DFT results

1. monoclinic ZrO2 in P21/c, Sn on Zr's site, charge -1, spin 1/2, about C1 symmetry, nucleus: O with 3 Zr at 2.13 to 2.21 Å and 1 Sn at 2.32 Å, 2.32 Å from the atom with the most spin: DD-PBE0 on HSE06 geometries (remark: this charge is never the stable one) isotropic hyperfine parameter a for ¹⁷O -98.4 MHz, anisotropic part b of the ¹⁷O hyperfine interaction (A∥ = a_iso + 2b) -11.1 MHz, nuclear quadrupole coupling constant of ¹⁷O -1.05 MHz, local spin population from Voronoi analysis 0.089 electrons
2. HfO2 in Pca21, Ti on Hf's site next to Y on Hf's site, charge 0, spin 1/2, about C1 symmetry, nucleus: O with 3 Hf at 2.05 to 2.15 Å, 2.71 Å from the atom with the most spin: HSE06 (remark: a lower, rearranged state exists; the electron may be partly the host's own) isotropic hyperfine parameter a for ¹⁷O -5.67 MHz, anisotropic part b of the ¹⁷O hyperfine interaction (A∥ = a_iso + 2b) -5.90 MHz, nuclear quadrupole coupling constant of ¹⁷O 1.13 MHz, electric field gradient asymmetry parameter 0.67, local spin population from Voronoi analysis 0.032 electrons, spin-up minus spin-down s occupation in the atom's PAW sphere 0.001 electrons
3. alpha-Al₂O₃ in R3̄c, complex of interstitial Cu and N incorporated on the O sublattice (Cuᵢ–N_{O}), charge +3, spin 3/2, about C1 symmetry, nucleus: O with 4 Al at 1.90 to 2.13 Å and 1 Cu at 1.92 Å, 2.74 Å from the atom with the most spin, mean of 2 alike: PBEsol on HSE06 geometries isotropic hyperfine parameter a for ¹⁷O -11.1 MHz, anisotropic part b of the ¹⁷O hyperfine interaction (A∥ = a_iso + 2b) -9.33 MHz, local spin population from Voronoi analysis 0.160 electrons